{"formula": "reaction SiH4* → SiH3* + H* on Si-terminated CoSi2(111) precovered with 2.7 Me-amd per nm²", "case": "1.49 nm² cell, Me-amd: N,N'-dimethylacetamidinate", "xc": "optB88-vdW//rev-vdW-DF2", "remark": "the same calculation in rev-vdW-DF2 missed its lab check on clean surfaces' barriers; the layer rearranges into a lower form than its reference; the layer has a lower arrangement that the search missed; counts from the reactant's rearranged layer", "Ea from the adsorbed reactant [eV]": 0.99, "reverse barrier height, Eb,rev, from products at infinite separation on the surface [eV]": 1.88}
{"formula": "dissociation of adsorbed Si3H8 into adsorbed SiH3SiH2 and SiH3 on Si-terminated NiSi2(111) with 15.6 preadsorbed Ni atoms per nm²", "case": "1.15 nm² cell", "xc": "RPBE//rev-vdW-DF2", "remark": "an adsorbate has partly split; it may split as it lands; the barrier may be far too high, as the path may not begin at the reactant's lowest pose; the saddle is mainly another motion than the bond's breaking", "Ea from the adsorbed reactant [eV]": 0.72}